1. low-density a-InGaZnO$_4$ (ρ = 5.24 g/cm³), In atom (bonded to 5 O; 3.63 Å from the defect) at interstitial H (charge -1; as H on metal; nearest metals Ga at 1.6 Å, Zn at 2.4 Å, Zn at 2.4 Å, Zn at 2.8 Å and In at 3.0 Å): HSE06 on r2SCAN geometries (remark: such values missed their lab check, which had only other elements; a learned potential made the glass; usually not the lowest form at this charge) ¹¹⁵In quadrupole coupling C_Q (eQV_zz/h) 279 MHz
2. the reaction CH2NH* → CHNH* + H* on Rh(111): rev-vdW-DF2 (remark: this method missed its lab check) reaction barrier measured from the adsorbed reactant 0.44 eV, E$_a$,app (from the gas-phase reactant) -1.28 eV